DFT results

Within DFT (r2SCAN), vanadium diffusion by exchange with a vacancy in cubic NiAl intermetallic (Pm-3m) (on Al's site, paired with a vacancy of Al) (remark: not checked against measurements; in the lowest pair an atom of Ni has filled the Al vacancy and left its own site empty) is found to have an impurity–vacancy binding energy (positive if attractive) of 0.13 eV.
A Zn atom (bonded to 4 O at 1.92 to 2.09 Å) in In-Ga-Zn oxide (amorphous, 5:1:6 metal atomic ratio) (defect-free, quenched sample 7) was studied in DFT (r2SCAN) (remark: such values missed their lab check; a learned potential made the glass; the sign means little, as η is near 1), where its ⁶⁷Zn NMR quadrupolar coupling parameter C_Q equals -21.9 MHz and its ηQ equals 0.90.